First-principles data

At the r2SCAN with HSE06 band edges level, a Mo₃Ta/a-Al₂O₃ stack (remark: a learned potential made the glass; doubtful) shows a hole barrier of 4.42 eV.

At the r2SCAN with HSE06 band edges level, the Gd₃Si₅/Ga₂AsSb (110) interface (remark: this method failed a lab check: a barrier's change between two contacts on one III–V crystal; this method failed a lab check: a barrier's change between two nitrides or other such compounds on Si or Ge; 4f levels left out) shows an electron barrier of 0.35 eV and a hole barrier of 0.07 eV.

At the r2SCAN meta-GGA level, a TcY/a-Al₂O₃ stack (remark: a learned potential made the glass; this method failed a lab check: effective work function on HfO₂) shows an effective work function of 3.371 eV.

At the r2SCAN with HSE06 band edges level, the NbC/GaN (101̄0) interface (remark: this method failed its lab check) shows an electron barrier of 0.64 eV and a hole barrier of 2.52 eV.

At the r2SCAN+rVV10 level, Pt₂Si (112) on top of Ca₂SnO₄ (101) (remark: this method failed a lab check: work of separation) shows a work of separation of 1.38 J/m².

At the HSE06 + spin-orbit coupling level, the InSb₀.₂₅As₀.₇₅–AlSb heterointerface on a (110) InAs substrate shows an electron barrier from the first layer into the second of 1.201 eV, a hole barrier from the first layer into the second of 0.076 eV, a calculated first layer's gap of 0.085 eV and a calculated second layer's gap of 1.362 eV.

At the r2SCAN with hybrid band edges level, a-Ga₂Si₂O₇/Ge (remark: a learned potential made the glass; this method failed its lab check) shows an electron barrier of 2.037 eV and a hole barrier of 4.182 eV.

At the r2SCAN+rVV10 level, TeO₂ (100) on top of Al₂Ge₂O₇ (100) shows a work of separation of 0.90 J/m², a shortest distance across of 1.77 Å and an interface dipole of -2.06 eV.

At the r2SCAN+rVV10 with HSE06 band edges level, Cmce BaSiN2(010) on Fm-3m BaF2(110) shows a valence offset (film less substrate) of 5.83 eV and a conduction offset (film less substrate) of 1.13 eV.

According to r2SCAN+rVV10, Pnma NiGe(001) on R-3m Sb2Te3(0001) has a shortest distance across of 2.66 Å and an interface dipole of 0.23 eV.

According to r2SCAN+rVV10, Cu₃Sn (100) on top of PtSn₂ (111) has a work of separation of 1.16 J/m², a shortest distance across of 2.57 Å and a contact potential of 0.32 eV.

At the r2SCAN+rVV10 with HSE06 band edges level, the PtSi (100)/BaPbO₃ (110) interface (remark: this method failed a lab check: a barrier's change between two metals on one substrate) shows an electron barrier of -0.43 eV and a hole barrier of 0.95 eV.

At the r2SCAN+rVV10 level, Be (0001) on top of ZrPtGe (001) shows a work of separation of 3.22 J/m², a shortest distance across of 2.11 Å and a contact potential of 0.65 eV.

At the r2SCAN+rVV10 level, LaGa₂ (101̄2) on top of AgAlSe₂ (101) (remark: this method failed a lab check: work of separation) shows a work of separation of 1.75 J/m².

According to a dielectric-dependent hybrid + spin-orbit coupling, the AgTaO₃–BaTiO₃ heterointerface on a (001) AgTaO₃ substrate has a hole barrier from the first layer into the second of 0.253 eV, a calculated first layer's gap of 3.324 eV and a calculated second layer's gap of 3.197 eV.

According to r2SCAN+rVV10, Fd-3m LaRu2(100) on P-3m1 Sm2O2S(01-11) (remark: this method failed a lab check: work of separation) has a work of separation of 1.54 J/m².